Q: What does r2SCAN+rVV10 give for CuTiSn2S5 [Cmc21, #36] (remark: metallic, and in good metals electrons carry most of the heat)?
A: The bulk over shear modulus is 1.63, the longitudinal sound speed is 3.64 km/s, the transverse sound speed is 2.12 km/s, the mean sound speed is 2.35 km/s, the Debye temperature is 257 K and the minimum lattice thermal conductivity is 0.59 W/(m K).